{"compound": "Sb in Cu at 290 °C and +1 GPa", "method": "PBEsol energies in the five-frequency model", "remark": "positive pressure is hydrostatic tension", "solute diffusion activation energy [eV]": 1.68}
{"compound": "thallium in copper at +1.4 GPa and 425 °C", "method": "PBEsol energies in the five-frequency model", "remark": "positive pressure is hydrostatic tension", "solute diffusion activation energy [eV]": 1.71}
{"compound": "lead in copper at −0.5 GPa and 300 °C", "method": "PBEsol energies in the five-frequency model", "remark": "positive pressure is hydrostatic tension", "solute diffusion activation energy [eV]": 1.67}
{"compound": "Sb in Ag at 400 °C and −1.4 GPa", "method": "PBEsol energies in the five-frequency model", "remark": "positive pressure is hydrostatic tension", "solute diffusion activation energy [eV]": 1.71}
{"compound": "thallium in silver at +0.2 GPa and 370 °C", "method": "PBEsol energies in the five-frequency model", "remark": "positive pressure is hydrostatic tension", "solute diffusion activation energy [eV]": 1.62}